Simulation summary

| Compound | Symmetry | Case | Method | Remark | Result |
|---|---|---|---|---|---|
| monoclinic ZrO2 | P21/c | Hf on Zr's site next to Ta on Zr's site, charge 0, spin 1/2, about C1 symmetry, nucleus: O with 1 Ta at 2.01 Å and 2 Zr at 2.10 to 2.16 Å, 2.01 Å from the atom with the most spin | r²SCAN on HSE06 geometries | in a test radical the isotropic part was over 25% off the all-electron value | isotropic ¹⁷O hyperfine coupling a 1.26 MHz; axial ¹⁷O hyperfine coupling b (A∥ = a + 2b) -2.21 MHz |
| hafnon (HfSiO4) | - | vacancy–Ti complex (VO–TiHf), charge -1, spin 1/2, about Cs symmetry, nucleus: O with 1 Si at 1.64 Å, 1 Hf at 2.09 Å and 1 Ti at 2.21 Å, 2.21 Å from the atom with the most spin | r²SCAN on HSE06 geometries | in a test radical the isotropic part was over 25% off the all-electron value | isotropic ¹⁷O hyperfine coupling a 3.01 MHz; axial ¹⁷O hyperfine coupling b (A∥ = a + 2b) -0.93 MHz |
| ferroelectric orthorhombic HfO2 | - | F–C complex (FO–CO), charge 0, spin 1/2, on the O site with 3 Hf at a mean 2.10 Å and the O site with 4 Hf at a mean 2.18 Å, about C1 symmetry, nucleus: O with 4 Hf at 2.14 to 2.25 Å, 2.53 Å from the atom with the most spin | PBEsol on HSE06 geometries | this charge is never the stable one; the electron may be partly the host's own | isotropic ¹⁷O hyperfine coupling a -23.9 MHz; axial ¹⁷O hyperfine coupling b (A∥ = a + 2b) -10.8 MHz; net spin on the atom (in its Voronoi cell) 0.073 electrons |
| anatase TiO2 | - | N–N complex (NO–NO), charge +1, spin 1/2, about Cs symmetry, nucleus: O with 3 Ti at 1.93 to 1.95 Å, 3.08 Å from the atom with the most spin, mean of 2 alike | DD-PBE0 on HSE06 geometries | this charge is never the stable one | isotropic ¹⁷O hyperfine coupling a -1.61 MHz; axial ¹⁷O hyperfine coupling b (A∥ = a + 2b) -0.97 MHz; quadrupole coupling eQVzz/h of ¹⁷O -1.00 MHz; net spin on the atom (in its Voronoi cell) 0.007 electrons |